Calculated properties

Boltzmann equation in r2SCAN gives LaCuOS (P4/nmm) a mode-averaged phonon linewidth normalized by frequency at 300 K with the r2SCAN meta-GGA of 13.1 %.